Y$_2$FeC in C2/m; r2SCAN; compression modulus: 67 GPa
LiCl in P63mc; r2SCAN; compression modulus: 26 GPa [measured: LiCl (rock salt, Fm-3m): bulk modulus 29.65 GPa (295 K, isothermal, ultrasonic pulse)]
Th$_2$Se$_3$ in P4$_2$/nmc; r2SCAN; compression modulus: 89 GPa
Fe4Be23B4 in R-3m; r2SCAN; compression modulus: 165 GPa
NaMo$_4$O$_{12}$ in I$\bar{4}$2m; r²SCAN+U; compression modulus: 72 GPa
Sc2VFe3 in P63/mmc; r2SCAN; compression modulus: 98 GPa
CaI$_2$ in Pbcn; r2SCAN; compression modulus: 21 GPa
CrFe$_2$P$_3$ in Pnma; r2SCAN; compression modulus: 132 GPa
CoGa$_2$ in P4/mmm; LDA; compression modulus: 140 GPa
VCr$_2$B$_4$ in Immm; r2SCAN; compression modulus: 226 GPa
Y$_3$FeO$_6$ in Cmc2$_1$; r²SCAN+U; compression modulus: 148 GPa
GdMo$_5$O$_8$ in P2$_1$/c; r²SCAN+U; compression modulus: 114 GPa
Cs6InSb3 in P21/m; r²SCAN+rVV10; compression modulus: 15 GPa
AgCoF$_5$ in C2/c; r²SCAN+U; compression modulus: 34 GPa
ScTiVN$_3$ in P3m1; r2SCAN; compression modulus: 248 GPa
CsSbO$_3$ in R$\bar{3}$; r2SCAN; compression modulus: 30 GPa